N2VW(100) surface in Imm2, 5.6 Å thick film by PBEsol -> mean distance to the nearest neighbour 2.012 Å, distance between the film's outermost nuclei 4.018 Å, shortest distance between two atoms 1.964 Å
Cd2Te3Zn(100) surface in Imm2, 6.7 Å thick film by r²SCAN -> mean distance to the nearest neighbour 2.678 Å, distance between the film's outermost nuclei 4.941 Å, shortest distance between two atoms 2.580 Å
orthorhombic plumbous fluoride(010) surface, 9.6 Å thick film by r²SCAN -> mean distance to the nearest neighbour 2.378 Å, distance between the film's outermost nuclei 7.673 Å, shortest distance between two atoms 2.272 Å
CdGeSrTe4(100) surface in P-42m, 21.0 Å thick film by PBE -> mean distance to the nearest neighbour 2.789 Å, distance between the film's outermost nuclei 19.93 Å, shortest distance between two atoms 2.620 Å